Calculated properties

cubic Al8 As7 N1 (F-43m, #216) / optB86b-vdW (remark: doubtful: it includes the strain energy of another functional's geometry) / energy of mixing from AlAs and AlN in the F-43m structure 150.6 meV/atom